formula  symmetry  functional  calculated energy gap [eV]
Hf2Ti3VN6  P-3m1  r²SCAN  0.00